Relaxed structures from a DFT study of the aqueous cleavage of the Sn-N bond of SnF3-NHSn(OH)3 (a cluster model of the oxidised surface of a nitride of Sn) by water; 3 further explicit waters, hydrolysis

They can include metastable forms and fragments. Learned potentials proposed many of the starting structures.

The reactants' complex (3 F, 12 H, 1 N, 7 O and 2 Sn atoms, singlet), relaxed in B3LYP-D4 in a continuum of water:
25
pbc="F F F"
O 2.539 -0.734 0.064
Sn 1.156 0.259 1.169
O 1.087 1.863 -0.037
O 2.008 0.252 2.958
N -0.342 -1.112 0.545
Sn -1.924 -0.45 -0.849
F -3.27 -1.585 0.106
F -3.27 0.151 -2.195
F -1.432 -1.98 -2.039
O -0.404 0.666 -1.927
O -0.523 1.262 2.248
O -2.221 1.19 0.329
O 1.678 -0.785 -2.512
H 3.426 -0.348 0.141
H 0.685 2.635 0.395
H 2.846 -0.242 2.926
H 0.126 -1.92 0.117
H 0.351 0.066 -2.254
H 0.069 1.318 -1.336
H -0.82 0.815 3.058
H -1.316 1.297 1.602
H -3.161 1.39 0.46
H 1.476 -1.702 -2.754
H 2.059 -0.831 -1.595
H -0.822 -1.474 1.378

The products' complex (3 F, 12 H, 1 N, 7 O and 2 Sn atoms, singlet), relaxed in B3LYP-D4 in a continuum of water:
25
pbc="F F F"
O -3.03 0.09 -2.119
Sn -1.29 -0.355 -1.276
O -1.136 -1.341 0.472
O -1.627 1.427 -0.087
N -1.087 -2.311 -2.302
Sn 1.913 1.071 1.78
F 3.776 0.319 1.734
F 1.773 0.492 3.7
F 2.629 2.859 2.353
O 1.93 1.507 -0.2
O 0.418 0.265 -2.036
O 1.318 -1 1.304
O -0.04 1.682 1.825
H -3.275 -0.534 -2.823
H -1.71 -0.962 1.16
H -1.663 2.261 -0.584
H -1.886 -2.927 -2.116
H 2.836 1.499 -0.548
H -0.243 -2.797 -1.977
H 0.958 0.746 -1.346
H -0.954 1.553 0.711
H 0.354 -1.152 1.032
H 1.521 -1.644 2.003
H -0.478 1.459 2.661
H -1.008 -2.205 -3.319

The reactants' complex (3 F, 12 H, 1 N, 7 O and 2 Sn atoms, singlet), relaxed in B3LYP-D4 in a continuum of water:
25
pbc="F F F"
O 2.47 -1.583 0.454
Sn 1.117 -0.144 0.852
O 1.531 1.087 -0.857
O 2.202 1.052 2.05
N -0.372 -1.196 -0.272
Sn -1.789 -0.3 -1.703
F -3.171 -1.554 -0.939
F -3.155 0.408 -2.997
F -1.271 -1.725 -3.034
O -2.284 1.118 -0.285
O -0.518 1.134 1.475
O -0.333 0.962 -2.472
O 0.372 -1.332 2.62
H 3.344 -1.353 0.808
H 1.753 2.008 -0.638
H 3.127 0.759 2.083
H 0.131 -1.924 -0.794
H -2.436 1.99 -0.682
H 0.761 1.09 -1.6
H -1.289 1.216 0.759
H -0.249 2.029 1.74
H -0.027 0.68 -3.348
H -0.008 -0.799 3.341
H 1.038 -1.912 3.032
H -0.946 -1.709 0.407

A reactant or product on its own (3 F, 1 H, 1 O and 1 Sn atoms, singlet), relaxed in B3LYP-D4 in a continuum of water:
6
pbc="F F F"
O 1.273 -1.004 -0.198
Sn -0.312 0.081 0.101
F -1.031 1.001 -1.442
F -0.167 1.466 1.446
F -1.738 -1.057 0.733
H 1.975 -0.487 -0.639
